Compound  Symmetry  Method  Remark  Mixing enthalpy with respect to I4/mmm La3SnO2 and I4/mmm La3PbO2 [meV per atom]
orthorhombic La6SnPbO4  Cmmm, No. 65  revTPSS  doubtful: it includes the strain energy of another functional's geometry  0.055